Simulation summary

Bi8Mo7Se12S14 (space group R3) was studied in r2SCAN+rVV10, where its net magnetic moment equals 0.00 μB/atom.
ScCrO4Cl (space group #12) was studied in HSE06, where its calculated band gap equals 2.30 eV.
Pd2Be (space group I4/mmm) was studied in r2SCAN, where its bulk modulus equals 183 GPa.
Within r2SCAN, the (112) facet of Sc7Pd40BeSn8 (space group #139) is found to have a surface energy of 1.58 J/m2.
Within r2SCAN+rVV10, Na3AuGe5 (space group P-62m) is found to have a volume of 19.7 Å³/atom.
Within r2SCAN, of the electrons alone, at long wavelengths, Sc2TiO5 (space group #63) is found to have a birefringence of 0.064 and a refractive index of 2.107.
Within r2SCAN, the (510) facet of Zn3Ge2Se4S3 (space group #20) is found to have a surface energy of 0.50 J/m2.
La2BiO2 (space group #67) was studied in HSE06 with spin-orbit coupling, where its calculated band gap equals 0.00 eV.
Within r2SCAN+rVV10, CuMgInTe3 (space group #8) is found to have a shear modulus of 18 GPa and a Young's modulus of 47 GPa.
Within r2SCAN+rVV10, the (132) facet of MgCd2Se3 (space group #44) is found to have a surface energy of 0.53 J/m2.
Na3Ta8N12 (space group #162) was studied in r2SCAN, where its density equals 10.65 g/cm³, its energy above competing phases equals 113 meV/atom, its cohesive energy equals 6.51 eV/atom and its states at Fermi level equals 0.33 per eV per atom.
The (001) surface of Rh7PdZn6Te (space group P4mm) was studied in r2SCAN, where its adsorption energy of whole H2 in r2SCAN equals -0.53 eV.
Within r2SCAN+rVV10, the (0001) facet of NiZr19Br19 (space group #148) (NSP calculation) is found to have a work function of 3.39 eV.
The (110) facet of BeCN2 (space group #122) was studied in G0W0 from r2SCAN, with the vacuum from r2SCAN, where its ionisation energy by G0W0 at the most stable face equals 8.64 eV and its electron affinity by G0W0 at the most stable face equals 1.37 eV.
KMn15Se15I (space group #8) was studied in HSE06, where its volume equals 27.2 Å³/atom.
SrBeBiH (space group #164) was studied in DD-r2SCANH with spin-orbit coupling, where its calculated band gap equals 0.81 eV.
Within r2SCAN, the (100) facet of W2GaGeSi2 (space group #39) is found to have a work function of 4.19 eV.
Within r2SCAN, SrNb3O6 (space group P63/mcm) is found to have a formation energy of -2.87 eV/atom.
Na6CrO4(O2)2 (space group #157) was studied in r2SCAN, where its formation energy equals -1.57 eV/atom.
TcIn14Al16SnSb32 (space group #111) was studied in r2SCAN+rVV10 (remark: the magnetic order is undecided), where its net magnetic moment equals 0.01 μB/atom.
Within r2SCAN+rVV10, ordered InSb0.5P0.5 (space group #122) is found to have a bulk modulus of 57 GPa.
B18C5N17 (space group I-4) was studied in r2SCAN, where its density equals 3.46 g/cm³, its energy above competing phases equals 155 meV/atom, its cohesive energy equals 6.79 eV/atom and its states at Fermi level equals 0.11 per eV per atom.
Within r2SCAN, a neutral Ni vacancy in Ta2NiPt3 (space group Pmmm) (Ni-rich) is found to have a formation energy of 1.83 eV.
Within r2SCAN, the (113) surface of Mg2Cu (space group Fddd) is found to have a surface energy of 1.11 J/m2.
Within r2SCAN, Pd18P23S13 (space group P1) is found to have a bulk modulus of 66 GPa.
Within r2SCAN+rVV10, TlGeCl3 (space group #33) is found to have a net magnetic moment of 0.00 μB/atom.
Within r2SCANh, W3MoTe12O48 (space group #2) is found to have a calculated band gap of 3.30 eV.
Within r2SCAN+U+rVV10, Cr4O5F2 (space group C2/c) is found to have a largest atomic moment of 2.36 μB, a magnetisation of 0.00 T and a lead of parallel spins over the best other order of -61.3 meV per magnetic atom.
The (10-12) facet of Hf7N (space group #194) was studied in PBEsol, where its surface energy equals 2.10 J/m2.
The (11-1) surface of Zr2VW2ReO16 (space group Pm) was studied in band alignment in G0W0 (on r2SCAN's bands) (remark: a learned potential puts a cut that couldn't be used 0.26 J/m² lower), where its ionisation energy by G0W0 equals 9.45 eV and its electron affinity by G0W0 at the most stable face equals 5.35 eV.
Within band alignment in G0W0 (on r2SCAN's bands), the (111) facet of LaYO2(CN2) (space group #11) is found to have an ionisation energy by G0W0 at the most stable face of 6.75 eV and an electron affinity by G0W0 at the most stable face of 1.06 eV.
Cs4K3Mg6F19 (space group #139) was studied in r2SCAN+rVV10, where its formation energy equals -3.54 eV/atom.